Simulation summary

Formula & Symmetry & Case & Method & Remark & Result \\
\hline
RhH(CO)$_{4}$(ads) → Rh(CO)$_{4}$(ads) + H(ads) on Rh(111) at a H precoverage of 9.9 nm⁻² & - & supercell area of 1.01 nm² & r2SCAN+rVV10//rev-vdW-DF2 & the same calculation in rev-vdW-DF2 missed its lab check on clean surfaces' barriers; the slab's lower magnetic state isn't used; the clean surface's value is doubtful & ΔE$_{TS}$ relative to the clean surface (gas-phase reference for both) 0.39 eV \\
corundum (aluminum(III) oxide) & - & $\mathrm{Ta_{i}}$, spin magnetic moments of 1 and 2 μB in charge states +2 and +1, respectively & HISS & one charge is never the lowest (negative U) & generalized coordinate change ΔQ, charge states +2/+1 1.86 amu^½ Å; largest atom displacement on changing charge state, +2/+1 0.14 Å \\
MoI$_{4}$* dissociation to MoI$_{3}$* + I* on NH/Mo(110) with 10.7 NH species/nm² & - & supercell area of 1.12 nm² & rev-vdW-DF2 & the barrier may be far too high, as the path may not begin at the reactant's lowest pose; the layer rearranges into a higher form than its reference, and a lower one may exist & d(Mo–I) at the transition state for the bond being cleaved 3.38 Å; ν‡ (magnitude of the imaginary frequency, fixed slab) 36 cm⁻¹; Q$_{ads}$^TS (Bader, net) -0.67 e; ZPVE correction to the forward barrier height -0.01 eV \\
vacant oxygen site near the boundary between (001)-oriented SnO and its amorphous Al$_{2}$O$_{3}$ overlayer & - & 1.7 Å into the amorphous Al2O3 from interface 1, total charge 0, reaction: the O vacancy + H2 → 2 H on its cations & HISS & one path at one site in one model; not checked against measurements & energy barrier from the initial state to the transition state 0.98 eV; energy of the transition state relative to the final state 1.88 eV; E$_{FS}$ − E$_{IS}$ -0.91 eV \\
the reaction Al(EtCp)(CH3)2* → Al(CH3)2* + (EtCp)* on Al/Co-terminated CoAl(110) & - & - & optB88-vdW//rev-vdW-DF2 & the same calculation in rev-vdW-DF2 missed its lab check; an adsorbate's ring lies on the surface, and has nearly left its metal; only an estimate, as no saddle converged & E$_{TS}$ − E$_{IS}$, with the adsorbed reactant as initial state 0.23 eV \\
clean wz-ZnO(10$\bar{1}$0) surface & - & F atom (in ClF2; bonded to Cl, and to Zn of the surface) of reacted ClF3 (split into ClF2 (on O and Zn) and F (on Zn)), surface coverage 0.75 nm⁻² & HSE06 ΔSCF on r2SCAN+rVV10 geometries & its lab check passed, but had no case like this; other products may be lower; less sure, as electrons probably drifted into a level that the hole pulls down & F 1s binding energy (referenced to the vacuum level of the adsorbate-free surface, calibrated to one measured line) 689.82 eV \\
cubic yttrium sesquioxide & No. 206 & $\mathrm{Ni_{Y}}$, on Y bonded to 6 O at 2.28 Å on average, magnetization 2 μB per cell at charge -1 and 1 μB per cell at charge -2, not the lowest-energy form at charge -1 & DFT (r2SCAN) & - & generalized coordinate change ΔQ, charge states -1/-2 8.14 amu^½ Å; largest atom displacement on changing charge state, -1/-2 0.99 Å \\
amorphous Ga-Zn mixed oxide with a molar Ga-to-Zn ratio of 5:1 & - & Ga atom (neighbours O at 1.83, 1.84, 1.86 and 1.87 Å; nearest metal Ga at 3.06 Å; 2.59 Å from the defect) at interstitial H (charge 0; as unbonded H; nearest metals Zn at 2.4 Å, Ga at 2.6 Å, Ga at 2.7 Å, Ga at 2.7 Å and Ga at 2.8 Å) & LAK on r2SCAN geometries & a learned potential made the glass; the isotropic part lacks core polarization; this form is never the stable one in HSE06 & ⁶⁹Ga Fermi-contact hyperfine constant -44.5 MHz; gallium-69 principal hyperfine value of least magnitude -43.3 MHz; ⁶⁹Ga hyperfine principal value (intermediate in magnitude) -44.6 MHz; largest-magnitude principal component of the gallium-69 hyperfine interaction -45.6 MHz \\
Mo$_{2}$C (molybdenum hemicarbide) & No. 60 & $\mathrm{Pt_{Mo}}$, rich limits from the elemental reference phases or the onset of spontaneous vacancy formation, neglecting secondary compound phases & DFT (r2SCAN) & not checked against measurements & heat of solution of bulk platinum at the Mo-rich limit 1.55 eV; heat of solution of bulk platinum at the C-rich limit 1.30 eV \\
gas-phase dissociative ionization e⁻ + LaEt2(OH) → LaEt(OH) + C2H5⁺ + 2 e⁻ & - & - & B2GP-PLYP-D3(BJ)//ωB97X-D3(BJ) & not checked against measurements & thermochemical reaction threshold ΔE(0 K) 10.60 eV \\
bare Pt(111) & - & N atom (in H3N2; bonded to H and N, and to 2 Pt of the surface) of the adsorbed product of the step N2H4 → NHNH2* + H* (N2H4 dissociates at a bond to H), coverage 0.94 per nm² & r2SCAN ΔSCF on r2SCAN+rVV10 geometries & the program warned about the relaxation's electronic state; the product may have lower forms & BE(N 1s) relative to the Fermi edge with single-line experimental calibration 399.51 eV \\
HfZrO$_{4}$ (hafnium zirconate) & No. 7 & $\mathrm{W_{Hf}}$-$\mathrm{V_{O}}$ complex, polar orthorhombic phase, Hf and Zr in alternate (001) planes, charge 0, spin 1, on the O site with 2 Hf and 2 Zr at a mean 2.19 Å, about C1 symmetry, nucleus: Zr with 7 O at 2.04 to 2.29 Å, 3.46 Å from the atom with the most spin & hybrid DFT (HSE06) & not checked against measurements & quadrupole interaction constant eQV_zz/h for zirconium-91 -20.7 MHz; asymmetry parameter of the electric-field-gradient (EFG) tensor 0.89 \\
α-cristobalite SiO$_{2}$(101) with a surface NH$_{2}$ density of 4.9 nm⁻² & - & etch step (*O)3SiF + H2O(g) → (*O)2SiF(OH) + *OH (H2O breaking the Si-O back bond), cell area 1.63 nm² & HSE06-D3(BJ)//r2SCAN+rVV10 with a ωB97M-V cluster correction & not checked against measurements; the surface is metastable, as it has a lower form & reactant adsorption energy (negative if bound) -0.49 eV; reaction energy from separated reactants to product -0.13 eV \\
Ge–Cl bond cleavage in Ge(OH)$_{3}$-Cl by HCl in aqueous solution & - & explicit solvation by 3 extra waters, 1 molar etchant in preassociated form, associative channel & LC-ωPBE-D3(BJ)/SMD//B3LYP-D4 & this method missed its lab check & G$_{rel}$ of the reactant complex (RC) at 25 °C, with the infinitely separated reactants set to zero 16.1 kJ mol⁻¹; Gibbs energy of the addition intermediate at 25 °C measured from the isolated reactants 30.2 kJ mol⁻¹; ΔG(separated reactants → product complex) at 25 °C 15.5 kJ mol⁻¹ \\
amorphous In-Ga-Zn oxide (In:Ga:Zn = 1:4:1) & - & In atom (neighbours O at 2.07, 2.16, 2.18, 2.21 and 2.32 Å; H at 1.85 Å; nearest metal Ga at 3.02 Å; 1.85 Å from the defect) at interstitial H (charge -1; as H on metal; nearest metals In at 1.9 Å, Ga at 1.9 Å, Zn at 2.6 Å, Ga at 2.8 Å and Zn at 3.1 Å) & HSE06 on r2SCAN geometries & such values missed their lab check, which had only other elements; a learned potential made the glass; usually not the lowest form at this charge; includes a lasting rearrangement of the glass & ¹¹⁵In quadrupole coupling C_Q (eQV_zz/h) -156 MHz; EFG tensor asymmetry 0.57 \\
wurtzite Zn0.67Mg0.33O with Li on 4.17% of the cation sites and compensating vacancies on 2.08% of the O sites & - & stress-free, one quasi-random Zn30Mg16Li2O47 cell, uniform polarization reversal through the layered hexagonal structure & r2SCAN+rVV10 & this method missed its lab check; real films switch at far lower fields & intrinsic E$_{c}$ from the steepest slope of the path (forward) 9.9 MV/cm; intrinsic coercive field from the maximum slope of the switching path, backward 9.2 MV/cm \\
near-interface V_O–Cl defect in the m-HfO$_{2}$(001)/a-SiO$_{2}$ stack & - & m-HfO$_{2}$ side of interface 1, defect-interface separation 0.7 Å & hybrid DFT (HSE06) & one site in one model; this method missed its lab check & 177Hf isotropic hyperfine interaction at the main spin-bearing atom, charge state 0 126.1 MHz \\
splitting of surface-bound Si$_{3}$H$_{8}$ into adsorbed SiH$_{3}$SiHSiH$_{3}$ and one hydrogen adatom on the silicon-terminated (10$\bar{1}$2) face of NbSi$_{2}$ precovered with 5.2 iodine atoms per square nanometer & - & supercell area of 1.53 nm² & harmonic transition-state theory on rev-vdW-DF2 & this method missed its lab check on clean surfaces' barriers; the surface itself rearranges; the layer rearranges into a higher form than its reference, and a lower one may exist & log10 k$_{b}$ (s⁻¹ per site, unit coverages) at 300 °C 6.1 \\
polar o-Hf$_{0.5}$Zr$_{0.5}$O$_{2}$ co-doped on the cation sublattice with Ga (6.25%) and P (6.25%) & - & cell and ions relaxed to zero stress, single Hf$_{14}$Zr$_{14}$Ga$_{2}$P$_{2}$O$_{64}$ SQS cell & DFT-PBEsol & not checked against measurements & lattice parameter a 5.259 Å; b-axis lattice parameter 5.012 Å; unit-cell parameter c 5.073 Å \\
substrate-free single-layer h-BN & - & recoil ejection of B from the surface, topmost B, bonded to 3 N atoms of the slab, initial velocity along the outward normal, 4.06 nm² supercell, T = 0 K & r2SCAN molecular dynamics & not checked against measurements & estimated outward translational energy of the desorbed B atom after a recoil of 20.28 eV 1.37 eV; estimated outward translational energy of the desorbed B atom after a recoil of 21.44 eV 2.91 eV; estimated outward translational energy of the desorbed B atom after a recoil of 23.96 eV 5.89 eV \\
MeOH adsorbed on fluorinated rutile GeO2(110), with 5.6 terminal F and 5.6 bridging F per nm² & - & coverage 0.93 per nm², intact & r2SCAN+rVV10 & the gap nearly closes, so it's sensitive to the cell and method & net Bader charge of the adsorbate 0.04 e; adsorbate-induced shift of the vacuum level -0.30 eV \\
(10$\bar{1}$4) facet of CoCl$_{2}$ & - & reaction Co(dmae)* + Cl* → Co vacancy + CoCl(dmae)(g) (dmae = 2-dimethylaminoethoxide) at a top Co atom (originally bonded to 5 Cl), 1.49 nm² supercell & RPBE//r2SCAN+rVV10 & not checked against measurements; its electronic state is in doubt & energy to desorb the etch product 0.63 eV \\
β-Si$_{3}$N$_{4}$(0001) with OH at 6.0 × 10¹⁴ cm⁻² and NH at 6.0 × 10¹⁴ cm⁻² & - & ordered monolayer of the silanetriol C11H27NO3Si (O-H* + R-Si(OH)3 → O-Si(OH)2R* + H2O, R = 11-aminoundecyl), molecular coverage 4 nm⁻², 2 per periodic cell & optB88-vdW on rev-vdW-DF2 geometries & this kind of calculation missed its lab check; such changes were mostly too negative; the silanes aren't cross-linked & work function change upon coating (vacuum level shift, no band bending) -1.23 eV \\
reaction H2* → 2 H* on Si-terminated IrSi(011) (axes b < a < c) precovered with 8.9 Cl per nm² & - & supercell area of 1.57 nm² & RPBE//rev-vdW-DF2 & not checked against measurements & reaction energy with each species adsorbed separately -0.93 eV \\